Calculated properties

compound; system; theory; remark; result
monoclinic HfO2; (Ba_Hf–H_i) defect complex, charge -3, on the O site with 3 Hf at 2.04 to 2.14 Å, atom: O with 2 Hf at 1.96 to 2.05 Å, 2 O at 2.37 to 2.51 Å and 1 Ba at 2.45 Å, part of the defect; PBEsol ΔSCF on r2SCAN geometries; such values missed their lab check; O 1s XPS chemical shift vs. the mean of all oxygen sites in the defect-free crystal -1.70 eV
Q³ α-cristobalite SiO2(101) surface (4.9 SiOH nm⁻²); "band of the bend of OH bonded to Hf (mixed with the torsion of OH bonded to Si; one mode per cell) at the reacting site before the step O-HfCl2(OH)* + H2O → O-HfCl(OH)2* + HCl (earlier: HfCl4 binds at O-H and loses Cl as HCl, then H2O replaces the grafted group's Cl with OH, releasing HCl), 1.6 nm² cell"; PBEsol; not checked against measurements; integrated IR absorption intensity per cell, polarised along the surface normal 22 km/mol